Simulation summary

r2SCAN+rVV10 with HSE06 band edges predicts that a manganese dopant on a gallium site (MnGa) in digallium tritelluride (Cc) (site 4a: 0 0.09 0) (remark: further charges may be stable) has an unpaired electron count at charge 0 of 4 and an unpaired electron count at charge -1 of 5. r2SCAN with HSE06 band edges predicts that an indium vacancy defect (VIn) in ordered In1.5Al0.5O3 (R-3) has an unpaired electron count at charge -2 of 1 and an unpaired electron count at charge -3 of 0.00. r2SCAN+rVV10 with HSE06 band edges predicts that a nickel dopant on a germanium site (NiGe) in γ-GeSe4Sr2 has an unpaired electron count at charge +2 of 0.00, an unpaired electron count at charge +1 of 1, an unpaired electron count at charge 0 of 2, an unpaired electron count at charge -1 of 3 and an unpaired electron count at charge -2 of 2. r2SCAN with HSE06 band edges predicts that a nickel dopant on a zinc site (NiZn) in S2TeZn3 (Cc) (site 4a: 0.04 0.4 0.03) has an unpaired electron count at charge +1 of 3, an unpaired electron count at charge 0 of 2 and an unpaired electron count at charge -1 of 1. r2SCAN with HSE06 band edges predicts that a fluorine dopant on an oxygen site (FO) in GaGeO3 (P-31m) has an unpaired electron count at charge +1 of 0.00, an unpaired electron count at charge 0 of 1 and an unpaired electron count at charge -1 of 0.00. r2SCAN with HSE06 band edges predicts that a tungsten dopant on a niobium site (WNb) in lithium triniobate (Cmcm) (Wyckoff site 8f, x = 0, y = 0.13, z = 0.56) (remark: further charges may be stable; Its formation energy is below zero at every Fermi level, so either the crystal takes up this defect in bulk, or a competing phase that would limit it isn't listed) has an unpaired electron count at charge +1 of 0.00 and an unpaired electron count at charge 0 of 1. r2SCAN with HSE06 band edges gives a lithium dopant on a magnesium site (LiMg) in GeMg2N4Sn (Pmn2_1) (remark: further charges may be stable) an unpaired electron count at charge 0 of 1 and an unpaired electron count at charge -1 of 0.00. r2SCAN+rVV10 with HSE06 band edges predicts that As on In's site in Ca3In2As4 (Pnnm) (remark: further charges may be stable) has an unpaired electron count at charge +1 of 1, an unpaired electron count at charge 0 of 0.00 and an unpaired electron count at charge -2 of 0.00. r2SCAN with HSE06 band edges predicts that a magnesium interstitial (Mg(i)) in inverse spinel magnesium gallate (Imma) (remark: further charges may be stable) has an unpaired electron count at charge +2 of 0.00 and an unpaired electron count at charge +1 of 1. r2SCAN+rVV10 with HSE06 band edges predicts that Co on Sn's site in SnTe (Pnma) has an unpaired electron count at charge 0 of 3 and an unpaired electron count at charge -1 of 2. r2SCAN with HSE06 band edges gives In on Si's site in Si2ON2 (Cmc21) (remark: further charges may be stable) an unpaired electron count at charge 0 of 1 and an unpaired electron count at charge -1 of 0.00. r2SCAN with HSE06 band edges predicts that an interstitial platinum atom (Pt(i)) in anatase titania (remark: further charges may be stable) has an unpaired electron count at charge +5 of 1, an unpaired electron count at charge +4 of 0.00 and an unpaired electron count at charge +2 of 0.00. r2SCAN with HSE06 band edges predicts that an oxygen interstitial (O(i)) in rutile stannic oxide (P4_2/mnm) has an unpaired electron count at charge +2 of 0.00, an unpaired electron count at charge +1 of 1 and an unpaired electron count at charge 0 of 0.00. r2SCAN with HSE06 band edges gives a germanium dopant on a boron site (GeB) in beta-potassium tetrahydroborate an unpaired electron count at charge +1 of 0.00, an unpaired electron count at charge 0 of 1 and an unpaired electron count at charge -1 of 0.00. r2SCAN+rVV10 with HSE06 band edges gives a barium dopant on a rubidium site (BaRb) in RbTi2Br9 (rubidium titanium bromide) (P2/c) an unpaired electron count at charge +1 of 0.00 and an unpaired electron count at charge 0 of 1. r2SCAN with HSE06 band edges predicts that a tungsten interstitial (W(i)) in sanmartinite (zinc tungstate) (remark: further charges may be stable) has an unpaired electron count at charge +6 of 0.00, an unpaired electron count at charge +4 of 0.00, an unpaired electron count at charge +2 of 0.00, an unpaired electron count at charge +1 of 1 and an unpaired electron count at charge 0 of 0.00. r2SCAN+rVV10 with HSE06 band edges predicts that Se on Hg's site in HgZnSe2 (Pna21) has an unpaired electron count at charge +2 of 0.00, an unpaired electron count at charge +1 of 1 and an unpaired electron count at charge 0 of 0.00. r2SCAN+rVV10 with HSE06 band edges predicts that La on Ba's site in BaGeSiS4 (P21/m) (remark: further charges may be stable) has an unpaired electron count at charge +1 of 0.00 and an unpaired electron count at charge 0 of 1. r2SCAN with HSE06 band edges gives Y on Ge's site in pyrochlore Y2Ge2O7 (Fd-3m) (remark: further charges may be stable) an unpaired electron count at charge 0 of 1 and an unpaired electron count at charge -1 of 0.00. r2SCAN+rVV10 with HSE06 band edges predicts that a vanadium dopant on a tin site in MgIn2SnAs4 (magnesium indium tin arsenide) (I-42m) has an unpaired electron count at charge +1 of 0.00, an unpaired electron count at charge 0 of 1 and an unpaired electron count at charge -1 of 2. r2SCAN with HSE06 band edges gives a potassium dopant on a barium site (KBa) in barium pentatitanate (P2_1/c) an unpaired electron count at charge +3 of 0.00, an unpaired electron count at charge +2 of 1, an unpaired electron count at charge +1 of 0.00 and an unpaired electron count at charge -1 of 0.00. r2SCAN with HSE06 band edges gives C on O's site in CaTe2O5 (P21/c) (site 4e at 0.48 0.61 0.09) (remark: further charges may be stable) an unpaired electron count at charge +4 of 0.00, an unpaired electron count at charge +2 of 0.00, an unpaired electron count at charge +1 of 1, an unpaired electron count at charge 0 of 0.00, an unpaired electron count at charge -1 of 1 and an unpaired electron count at charge -2 of 0.00. r2SCAN+rVV10 with HSE06 band edges gives a fluorine dopant on an oxygen site (FO) in O8P2W (C2/m) (Wyckoff 4i, at 0.01 0 0.76 in direct coordinates) (remark: further charges may be stable; Its formation energy is below zero at every Fermi level, so either the crystal takes up this defect in bulk, or a competing phase that would limit it isn't listed) an unpaired electron count at charge +1 of 0.00 and an unpaired electron count at charge 0 of 1. r2SCAN+rVV10 with HSE06 band edges gives a lanthanum vacancy defect (VLa) in LaSbSrTe (R3m) (remark: further charges may be stable) an unpaired electron count at charge +2 of 1, an unpaired electron count at charge +1 of 0.00 and an unpaired electron count at charge -3 of 0.00.